r²SCAN gives ScAuTe2 [R-3m] a hole effective mass (harmonic mean over directions) of 0.256 m0.

GFN1-xTB (tight binding) gives B$_7$NAs$_6$ [I$\bar{4}$m2, No. 119] a hole effective mass (harmonic mean over directions) of 0.253 m0.

GGA-PBEsol gives NaLaHfO$_4$ [P4/nmm, No. 129] (remark: doubtful) a hole effective mass (harmonic mean over directions) of 6.124 m0.

LDA predicts that scheelite LuNbO$_4$ has a hole effective mass (harmonic mean over directions) of 2.004 m0.

LDA gives MgGaAlSe$_2$Te$_2$ [P1, No. 1] a hole effective mass (harmonic mean over directions) of 0.851 m0.

LMBJ gives LiAlS2 [P3m1] (remark: doubtful) a hole effective mass (harmonic mean over directions) of 0.901 m0.

TASK predicts that Rb$_5$AuO$_2$Te [P4/mmm, No. 123] (remark: doubtful) has a hole effective mass (harmonic mean over directions) of 2.636 m0.

GGA-PBEsol gives In$_2$Al$_3$GaP$_6$ [P1, No. 1] a hole effective mass (harmonic mean over directions) of 0.268 m0, a G$_{Hill}$ of 41.72 GPa, an aggregate Young's modulus Y (VRH) of 106.5 GPa, a highest Gamma-point phonon wavenumber of the calculated cell of 439.8 cm^-1, a mixing energy relative to InAl$_2$P$_3$ and InGa$_2$P$_3$ in the Cc structure of 0.816 meV atom⁻¹ and a Poisson's ratio ν$_H$ in the Hill approximation of 0.277.

rev-vdW-DF2 predicts that In2TeS4 [C2/m] has a hole effective mass (harmonic mean over directions) of 0.706 m0.

GGA-PBEsol gives BaS$_2$ [I4/mmm, No. 139] (remark: doubtful) a hole effective mass (harmonic mean over directions) of 1.009 m0.

LDA gives YAgSe$_2$ [P3m1, No. 156] a hole effective mass (harmonic mean over directions) of 0.370 m0.

TPSS predicts that CsMg$_4$As$_3$ [P4/mmm, No. 123] has a hole effective mass (harmonic mean over directions) of 0.987 m0.

GGA-PBEsol predicts that Ga$_2$AlBN$_4$ [R3m, No. 160] has a hole effective mass (harmonic mean over directions) of 0.542 m0, a G$_{Hill}$ of 82.90 GPa, an aggregate Young's modulus Y (VRH) of 220.3 GPa, a C11 of 302.9 GPa and a C12 of 208.9 GPa.

GGA-PBEsol gives MgZn3O2S2 [C2] a hole effective mass (harmonic mean over directions) of 0.514 m0, a G$_{Hill}$ of 33.00 GPa, an aggregate Young's modulus Y (VRH) of 89.13 GPa, a highest Gamma-point phonon wavenumber of the calculated cell of 512.8 cm^-1, a mixing energy relative to Zn$_2$OS and Mg$_2$OS in the I$\bar{4}$2d structure of -2.597 meV atom⁻¹ and a Poisson's ratio ν$_H$ in the Hill approximation of 0.351.

GGA-PBEsol predicts that ordered PbZnSe$_{1.5}$Te$_{0.5}$ [C2, No. 5] (remark: doubtful) has a hole effective mass (harmonic mean over directions) of 0.577 m0.

GGA-PBEsol predicts that ordered Mg$_{0.5}$Cd$_{0.25}$Zn$_{0.25}$O [P$\bar{4}$m2, No. 115] (remark: doubtful) has a hole effective mass (harmonic mean over directions) of 0.708 m0.

HSE predicts that In$_5$GaAsP$_3$Sb$_2$ [P1, No. 1] has a hole effective mass (harmonic mean over directions) of 0.109 m0 and a mixing energy relative to In$_5$GaP$_4$Sb$_2$ and In$_5$GaAs$_4$Sb$_2$ in the C222 structure of 1.312 meV atom⁻¹.

GGA-PBEsol gives AuAs3O8 [C2/m] (remark: doubtful) a hole effective mass (harmonic mean over directions) of 3.639 m0.

mTASK predicts that Pb$_3$Bi$_2$Se$_6$ [R$\bar{3}$m, No. 166] has a hole effective mass (harmonic mean over directions) of 0.344 m0.

GGA-PBEsol gives Pb$_2$Nb$_2$O$_7$ [Cmc2$_1$, No. 36] a hole effective mass (harmonic mean over directions) of 1.690 m0, a G$_{Hill}$ of 46.98 GPa, an aggregate Young's modulus Y (VRH) of 119.5 GPa, a Poisson's ratio ν$_H$ in the Hill approximation of 0.272 and a longitudinal sound velocity v$_l$ (polycrystalline) of 4.428 km/s.

MS-B86bl gives KMgCuS$_2$ [P2/c, No. 13] (remark: doubtful) a hole effective mass (harmonic mean over directions) of 1.078 m0.

GGA-PBEsol predicts that CaGa$_2$As$_2$O$_7$ [R32, No. 155] has a hole effective mass (harmonic mean over directions) of 2.912 m0.

r²SCAN gives RbKO [P4$_2$/mmc, No. 131] a hole effective mass (harmonic mean over directions) of 3.176 m0.

rVV10 predicts that GaBr$_2$I [C2/m, No. 12] has a hole effective mass (harmonic mean over directions) of 1.060 m0, a G$_{Hill}$ of 5.76 GPa, an aggregate Young's modulus Y (VRH) of 15.29 GPa, a Poisson's ratio ν$_H$ in the Hill approximation of 0.328 and a longitudinal sound velocity v$_l$ (polycrystalline) of 2.264 km/s.

r²SCAN gives Al3As2Sb [Cmc21] a hole effective mass (harmonic mean over directions) of 0.306 m0.

PBEsol+D3(BJ) gives NaScOsH$_6$ [F$\bar{4}$3m, No. 216] a hole effective mass (harmonic mean over directions) of 4.329 m0, a G$_{Hill}$ of 57.17 GPa, an aggregate Young's modulus Y (VRH) of 140.6 GPa, a C11 of 163.7 GPa and a C12 of 48.13 GPa.

MGGAC predicts that MnPd$_2$O$_6$ [P$\bar{3}$1m, No. 162] has a hole effective mass (harmonic mean over directions) of 3.009 m0 and a largest local magnetic moment (spin contribution) of 2.885 Bohr magnetons.

LAK gives Rb$_5$NaO$_2$Te [P4/mmm, No. 123] a hole effective mass (harmonic mean over directions) of 2.697 m0.

r²SCAN predicts that ordered Ca$_4$NBiTe$_{0.5}$Se$_{0.5}$ [Amm2, No. 38] has a hole effective mass (harmonic mean over directions) of 0.282 m0.

r²SCAN predicts that BeCu2SnTe4 [I-4] (remark: doubtful: the gap is so narrow that the bands may be inverted) has a hole effective mass (harmonic mean over directions) of 0.167 m0.

LMBJ gives KCsS [P63/mmc] (remark: doubtful) a hole effective mass (harmonic mean over directions) of 1.642 m0.

LDA gives Sc$_3$BiSeTe$_5$ [Cm, No. 8] (remark: doubtful) a hole effective mass (harmonic mean over directions) of 0.487 m0.